| compound | space group | method | result |
|---|---|---|---|
| Ti2CoNi | Amm2 | DFT-r2SCAN | density 6.715 g/cm³; mean distance to the nearest neighbour 2.492 Å; lattice constant a 4.066 Å; lattice constant b 2.831 Å; lattice constant c 18.33 Å; mean distance from Co to its 11 nearest neighbours 2.613 Å |
| TaNiSi | Pnma | DFT-r2SCAN | density 11.19 g/cm³; mean distance to the nearest neighbour 2.393 Å; lattice constant a 6.180 Å; lattice constant b 3.669 Å; lattice constant c 7.009 Å; mean distance from Ta to its 11 nearest neighbours 2.738 Å |